subsurface H interstitial in Ni-terminated δ-Ni2Si(100), lattice axes b < a < c, H coverage 9.6 nm⁻² (5 atoms per cell), most weakly bound adatom in its most stable site between 2.15 and 4.3 Å deep, other adatoms remaining on the surface
functional: rev-vdW-DF2
remark: this method missed its lab check on pure metals; reference state: metastable, as a structure with two adatoms bonded lies lower
energy relative to H on the surface: 1.07 eV

subsurface interstitial H under the ferromagnetic Co(0001) surface, the most weakly bound atom of an adsorbed layer of 10.5 H atoms/nm² (5 per cell), with the others left on the surface, most stable site 2.15 to 4.3 Å deep
functional: rev-vdW-DF2
remark: this method missed its lab check on pure metals
energy relative to H on the surface: 0.60 eV

subsurface interstitial H under the stepped Rh(211) surface, 1.4 H atoms/nm², most stable site 2.15 to 4.3 Å deep
functional: RPBE on rescaled rev-vdW-DF2 geometries
remark: the same calculation in rev-vdW-DF2 missed its lab check on pure metals
energy relative to H on the surface: 0.85 eV

subsurface interstitial H under the W(110) surface, the most weakly bound atom of an adsorbed layer of 10.5 H atoms/nm² (6 per cell), with the others left on the surface, most stable site 2.15 to 4.3 Å deep
functional: BEEF-vdW on rescaled rev-vdW-DF2 geometries
remark: the same calculation in rev-vdW-DF2 missed its lab check on pure metals
energy relative to H on the surface: 1.63 eV

interstitial hydrogen beneath the stepped Ir(211) surface, adsorbate density 15.1 H nm⁻² (11/cell), lowest-energy position of the weakest-bound atom for depths from 2.15 to 4.3 Å, remaining adsorbates on the surface
functional: rev-vdW-DF2
remark: this method missed its lab check on pure metals
energy relative to H on the surface: 1.48 eV